| Crystal | Method | Remark | Hole barrier [eV] |
|---|---|---|---|
| PdCu$_3$(100) (Pm$\bar{3}$m) contact on PbS(100) (Fm$\bar{3}$m) | r2SCAN+rVV10 with HSE06 band edges | this method failed a lab check: a barrier's change between two metals on one substrate | 0.476 |
| Ti$_3$Pt/Al$_2$O$_3$ stack | r2SCAN with HSE06 band edges | a learned potential made the glass; doubtful | 4.56 |
| 4H-SiC with an YO$_{1.29}$N$_{0.14}$ overlayer | r2SCAN with hybrid band edges | a learned potential made the glass | 1.39 |
| Ir$_3$Ga/HfSiO$_4$ stack | r2SCAN with HSE06 band edges | a learned potential made the glass; doubtful | 4.04 |